DFT results

compound & space group & method & remark & result \\
\hline
MgTiMo(PO$_4$)$_3$ & R3c & r²SCAN+U+rVV10 & the magnetic order is undecided & net magnetic moment 0.17 μB per atom \\
MoCoSi & P$\bar{6}$2m & DFT (r2SCAN) & - & formation energy -0.37 eV per atom \\